Computed values

Within rVV10, ordered MnGeSeTe0.5S0.5 [#6] (remark: not the ground state) is found to have a net magnetic moment μ of 1.22 μB per atom.

Fe2K3O6Sb [#12] was studied in PBE+U, where its net magnetic moment μ equals 0.00 μB per atom.

Within PBEsol, FeF3 [Pm-3m] is found to have a net magnetic moment μ of 1.23 μB per atom.

Within PBEsol+U, CaF4Mn [#140] (-1.2% biaxial strain in the (001) plane) is found to have a net magnetic moment μ of 0.83 μB per atom.

Within r2SCAN+rVV10, Mn3WO6 [R3] is found to have a net magnetic moment μ of 0.50 μB per atom.

rutile vanadium dioxide was studied in rev-vdW-DF2, where its net magnetic moment μ equals 0.33 μB per atom.

CrO4W [#65] (+0.5% uniaxial strain along [001]) was studied in RPBE, where its net magnetic moment μ equals 0.00 μB per atom.

MgCo22C6 [Fm-3m] was studied in PBE, where its net magnetic moment μ equals 0.87 μB per atom.